Simulation summary

rutile GeO2, Ni-for-Ge substitution, charge -1, spin 1/2, about D2h symmetry, nucleus: Ge with 6 O at 1.81 to 1.92 Å, 3.43 Å from the atom with the most spin, mean of 4 alike
functional: PBEsol on HSE06 geometries
germanium-73 quadrupole coupling constant (QCC): 28.0 MHz
∫(ρ↑ − ρ↓) dV over the atom's Voronoi cell: 0.004 electrons